DFT results

NaAlTe2 in I4/mcm, -1% biaxial strain in the (001) plane / PBE / hole eff. mass (directional harmonic avg.) 0.741 m_e / strain energy 0.916 meV/atom / half-trace of the in-plane stress tensor (compression negative) -0.498 GPa
2H-molybdenum ditelluride, uniaxial strain ε = +1.2% along [1-100] / LDA / hole eff. mass (directional harmonic avg.) 1.442 m_e / strain energy 1.300 meV/atom / σ_uniaxial (tensile > 0) 1.491 GPa
NiPSe3 in R3, +1.5% biaxial strain in the (0001) plane / rev-vdW-DF2 (remark: doubtful: the gap is so narrow that the bands may be inverted) / hole eff. mass (directional harmonic avg.) 0.837 m_e
KBiSn2O6 in #225 / PBE (remark: doubtful) / hole eff. mass (directional harmonic avg.) 1.364 m_e